Task: estimate the MACE-MPA-0 (machine-learned potential) result for a neutral oxygen monovacancy (VO) (site 2 of 4) in CuLa3O6 (Cmc2_1) (40-site supercell, all Δμ = 0 relative to the elemental phases).
Answer: formation energy 0.66 eV

Task: estimate the DFT-PBEsol result for a neutral scandium monovacancy (VSc) in Pt2MnSc (P4/mmm) (32-site supercell, all Δμ = 0 relative to the elemental phases).
Answer: formation energy 3.53 eV

Q: What does DFT (LDA) give for neutral antisite zinc on the yttrium sublattice (ZnY) (8-fold site) in Zn3FeY4 (P4/mmm) (32-site supercell, all Δμ = 0 relative to the elemental phases) (remark: doubtful: it includes the strain energy of another functional's geometry)?
A: The formation energy is 1.44 eV.

Task: estimate the hybrid DFT (HSE06) result for a neutral zinc monovacancy (VZn) in ZnCu2IrSc4 (R-3m) (32-site supercell, all Δμ = 0 relative to the elemental phases) (remark: doubtful: it includes the strain energy of another functional's geometry).
Answer: formation energy 1.37 eV

Q: What does DFT-PBEsol give for a neutral oxygen monovacancy (VO) (site 5 of 5) in ordered Mg0.2Cd0.2Zn0.6O (Cm) (30-site supercell, all Δμ = 0 relative to the elemental phases)?
A: The formation energy is 3.08 eV.

Q: What does MS-PBEl give for neutral antisite aluminum on the indium sublattice (AlIn) in ordered In0.5Al0.5S (Pnma) (32-site supercell, all Δμ = 0 relative to the elemental phases) (remark: doubtful: it includes the strain energy of another functional's geometry)?
A: The formation energy is 0.65 eV.

Q: What does hybrid DFT (HSE06) give for a neutral carbon monovacancy (VC) in Ti3MgC (Pm-3m) (40-site supercell, all Δμ = 0 relative to the elemental phases) (remark: doubtful: it includes the strain energy of another functional's geometry)?
A: The formation energy is 3.49 eV.

Task: estimate the hybrid DFT (HSE06) result for a neutral palladium monovacancy (VPd) in PdSr3Ba (Pm-3m) (35-site supercell, all Δμ = 0 relative to the elemental phases) (remark: doubtful: it includes the strain energy of another functional's geometry).
Answer: formation energy 1.40 eV

Q: What does DFT-PBEsol give for a neutral palladium monovacancy (v_Pd) in PdRuV6 (Pm-3) (32-site supercell, all Δμ = 0 relative to the elemental phases)?
A: The formation energy is 4.08 eV.

Q: What does BLYP give for neutral hydrogen at an interstitial site (H_i) in Ni4CaSb2 (P4_2/mnm) (28-site supercell, all Δμ = 0 relative to the elemental phases) (remark: doubtful: it includes the strain energy of another functional's geometry)?
A: The formation energy is 0.06 eV.

Q: What does DFT (r2SCAN) give for a neutral Ti vacancy in TiPbO4 (I41md) (24-atom cell, from the pure elements) (remark: doubtful: the cell's symmetry or starting geometry may have kept it from a lower structure)?
A: The formation energy is 16.33 eV.

Q: What does rVV10 give for neutral antisite bismuth on the antimony sublattice (BiSb) in Bi2Sb2S3 (R-3m) (28-site supercell, all Δμ = 0 relative to the elemental phases)?
A: The formation energy is 0.04 eV.

Task: estimate the DFT (r2SCAN) result for a neutral Nb-on-Zr antisite (4-fold site) in LaZr2NbO8 (I-4) (24-atom cell, from the pure elements).
Answer: formation energy 3.31 eV

Q: What does rVV10 give for a neutral zirconium monovacancy (VZr) (next to 4 S and 2 Se) in ordered Hf0.5Zr0.5S0.75Se1.25 (P1) (24-site supercell, all Δμ = 0 relative to the elemental phases) (remark: doubtful: the cell, or its vacuum, may be too small for this result)?
A: The formation energy is 6.58 eV.

Q: What does hybrid DFT (HSE06) give for a neutral polonium monovacancy (VPo) (5-fold site) in Lu2CaPo4 (P2/m) (28-site supercell, all Δμ = 0 relative to the elemental phases) (remark: doubtful: it includes the strain energy of another functional's geometry)?
A: The formation energy is 3.70 eV.

Task: estimate the r²SCAN+rVV10 result for neutral antisite selenium on the tellurium sublattice (SeTe) (site 4 of 4) in WTaSe2Te2 (P3m1) (36-site supercell, all Δμ = 0 relative to the elemental phases).
Answer: formation energy -0.73 eV

Task: estimate the LAK result for a neutral zirconium monovacancy (VZr) (next to 3 C and 3 N) in Zr8C4N3O (R-3m) (32-site supercell, all Δμ = 0 relative to the elemental phases) (remark: doubtful: it includes the strain energy of another functional's geometry).
Answer: formation energy 5.22 eV

Q: What does r²SCAN+rVV10 give for a neutral fluorine monovacancy (v_F) in VMnInF6 (P312) (27-site supercell, all Δμ = 0 relative to the elemental phases) (remark: doubtful: it includes the strain energy of another functional's geometry)?
A: The formation energy is 4.55 eV.

Q: What does mBEEF give for neutral antisite palladium on the aluminum sublattice (PdAl) (10-fold site) in Al8Pd4Sr (C2/m) (26-site supercell, all Δμ = 0 relative to the elemental phases) (remark: doubtful: it includes the strain energy of another functional's geometry)?
A: The formation energy is -0.38 eV.

Q: What does r²SCAN+D3(BJ) give for a neutral antimony monovacancy (VSb) in BiBa7Sb2O2 (I4/mmm) (24-site supercell, all Δμ = 0 relative to the elemental phases)?
A: The formation energy is 4.48 eV.

Q: What does DFT-PBEsol give for a neutral As vacancy (site 5 of 5) in In2Ga2BAs5 (Cm) (50-atom cell, from the pure elements)?
A: The formation energy is 1.23 eV.

Task: estimate the hybrid DFT (HSE06) result for a neutral Cs vacancy in CsPO3 (Pnma) (40-atom cell, from the pure elements) (remark: doubtful: it includes the strain energy of another functional's geometry).
Answer: formation energy 6.25 eV

Task: estimate the r²SCAN+rVV10 result for a neutral B vacancy in PbB2ZrO6 (R-3) (30-atom cell, from the pure elements) (remark: doubtful: it includes the strain energy of another functional's geometry).
Answer: formation energy 10.34 eV

Task: estimate the hybrid DFT (HSE06) result for a neutral sulfur monovacancy (VS) (6-fold site) in CuThKS3 (Cmcm) (36-site supercell, all Δμ = 0 relative to the elemental phases) (remark: doubtful: it includes the strain energy of another functional's geometry).
Answer: formation energy 4.52 eV